We ran DFT (PBEsol) on FeNb2PtSn2 [I-42d] (remark: doubtful) and found that its average electron effective mass is 0.26 m_e.